ZnInVCl6 (space group C2, no. 5); HSE06; calculated Eg: 1.57 eV
La6Co13Pb (space group I4/mcm, no. 140); r²SCAN; electric field gradient Vzz at Pb: -2.34 ×10²¹ V/m²; Pb quadrupolar asymmetry parameter ηQ: 0.00
Sr3NiInO6 (space group C2/c, no. 15); r²SCAN+U; effective mass of electrons along the crystallographic b axis: 2.8 mₑ; electron effective mass me* along the a direction: 2.9 mₑ
C42H22N8O2 (space group C2); r²SCAN+rVV10 shifted to the HSE06 gap; calculated E_onset − Eg: 0.11 eV; direct absorption onset at α = 10 μm⁻¹: 2.53 eV; direct optical absorption coefficient α at λ = 589 nm: 0.097 per μm; ideal solar cell efficiency for a 0.5 μm thick absorber with direct absorption only: 20.2 %
Cs2MgU2Te6 (space group C2/m, no. 12); r²SCAN+rVV10; average QTAIM charge of Cs: 0.78 e; average QTAIM charge of Mg: 1.65 e; average QTAIM charge of U: 1.77 e; average QTAIM charge of Te: -1.13 e
Na2USe4 (space group Cmmm, no. 65); r²SCAN shifted to the HSE06 gap+SOC; calculated E_onset − Eg: 0.41 eV; direct absorption onset at α = 10 μm⁻¹: 2.02 eV; direct optical absorption coefficient α at λ = 589 nm: 15 per μm; ideal solar cell efficiency for a 0.5 μm thick absorber with direct absorption only: 19.9 %
Cd2OSe (space group Cmc21, no. 36); r²SCAN; real permittivity ε′ at 633 nm: 7.2; imaginary relative permittivity (2nk) at 633 nm: 1.9
Pa2O4S (space group R-3m, no. 166); r²SCAN; Bader volume averaged over Pa sites: 15.3 Å^3; Bader volume averaged over O sites: 10.3 Å^3; Bader volume averaged over S sites: 24.2 Å^3
LaAl2Ge2 (space group P-3m1); r²SCAN; compression modulus: 73 GPa
SrIrPtGa2 (space group P4/nmm, no. 129); r²SCAN; average QTAIM charge of Sr: 1.43 e; average QTAIM charge of Ir: -1.01 e; average QTAIM charge of Pt: -1.41 e; average QTAIM charge of Ga: 0.50 e
Y2Pt8Sb (space group Amm2, no. 38); r²SCAN; Bader volume averaged over Y sites: 15.3 Å^3; Bader volume averaged over Pt sites: 20.1 Å^3; Bader volume averaged over Sb sites: 20.6 Å^3
C8H18S2Te (space group C2/c); r²SCAN+rVV10; effective hole mass parallel to b: 16 mₑ; hole eff. mass (7° from c): 19 mₑ; effective mass of holes at 7° to the bc-plane normal: 23 mₑ